Simulation summary

C₂HfSc₃Se₂ (#156) | r²SCAN | plasma frequency 2.98 eV | rms Fermi velocity 4.31 ×10⁵ m/s | resistivity times mean free path 24.8 ×10⁻¹⁶ Ω m² | lowest plasma frequency 0.65 eV | highest plasma frequency 3.62 eV | resistivity times mean free path along best axis 16.9 ×10⁻¹⁶ Ω m²
In₂Ru₂Y₅ (#64) | r²SCAN | calculated band gap 0.00 eV
VCo (Pm-3m) | r²SCAN | unscreened plasma energy of free electrons 3.53 eV | lowest plasmon 16.33 eV | sunlight absorbed by an opaque piece 45 % | daylight through a 10 nm film 13 % | mean interband ε2 from 800 to 2500 nm 24
Ba2Pd6GaSb (R-3m) | r²SCAN | electrons per atom (filled shells, Ga 4p) 2.2 | band centre from the Fermi level (filled shells, Ga 4p) -2.45 eV | electrons per atom (filled shells, Sb 5s) 1.5 | band centre from the Fermi level (filled shells, Sb 5s) -10.12 eV | electrons per atom (filled shells, Sb 5p) 3.8 | band centre from the Fermi level (filled shells, Sb 5p) -3.14 eV